compound & functional & remark & log10 k$_{uni}$ (s⁻¹) in the high-pressure limit at 200 °C & log10 k$_{uni}$ (s⁻¹) in the high-pressure limit at 300 °C & log10 k$_{uni}$ (s⁻¹) in the high-pressure limit at 400 °C \\
\hline
the gas-phase reaction BH2(iBu) → BH + isobutane & transition-state theory on CCSD(T)//PBE0-D3(BJ) & not checked against measurements & -29.1 & -21.7 & -16.5 \\
the gas-phase reaction PH2(OiPr) → PH2(OH) + propene & transition-state theory on ωB97M(2)//PBE0-D3(BJ) & not checked against measurements & -13.8 & -9.0 & -5.5 \\